| Compound | Space group | Case | experiment | Functional | Remark | Result |
|---|---|---|---|---|---|---|
| 2H-WSe2 | - | V_Se–N_Se | - | HSE06 | - | net spin moment (charge +1) 0 μB; net spin moment (charge 0) 1 μB |
| h-BN | - | Al_B–Al_B | - | r2SCAN | Al_B–Al_B(0) has rearranged away from the named sites | binding energy (positive if they attract) (Al_B(0) + Al_B(0) → Al_B–Al_B(0)) 0.47 eV |
| zinc-blende InP | F-43m, cubic | O_P–C_P | - | HSE06 | - | binding energy (positive if they attract) (Fermi level at the valence band's top) 0.49 eV; binding energy (positive if they attract) (Fermi level at mid-gap) 0.49 eV; binding energy (positive if they attract) (Fermi level at the conduction band's bottom) 0.28 eV; binding energy (positive if they attract) (between neutral defects) 1.64 eV |
| CdO | Fm-3m | - | cohesive energy 148 kcal/mol, density 8.2 g/cm³ (rock-salt) | r2SCAN | - | energy above hull 0.0 meV/atom; cohesive energy 3.21 eV/atom; density 8.18 g/cm³ |